Simulation summary

| crystal | symmetry | system | functional | remark | work function φ [eV] |
|---|---|---|---|---|---|
| Pt3Au2 | - | (0001) film, ≈12-Å-thick layer, film plane {111} in the underlying cubic frame, outermost Pt exchanged for Cu | HSE06 | doubtful | 4.45 |
| Ba3Pd2Ga2(100) slab | Immm | 6.5 Å thick film | r²SCAN+SOC | - | 2.60 |
| MgNbCo2(110) slab | Fm-3m | 8.4 Å thick film | r²SCAN+rVV10 | - | 4.37 |
| PtCu2(11-20) slab | P-3m1 | 5.3 Å thick film | PBEsol | - | 4.83 |
| PtNi2CuAl4(110) slab | P4mm | 4.1 Å thick film | HSE06 | - | 4.78 |
| Au2Sn2Sb(010) slab | Cmc2_1 | 18.8 Å thick film | r²SCAN | - | 4.44 |
| Sc2IrCoGa4 | Amm2 | (010) surface, 10.2 Å film | PBEsol | - | 4.41 |
| Zr4RhGa(100) slab | I422 | 13.3 Å thick film | HSE12 | - | 3.34 |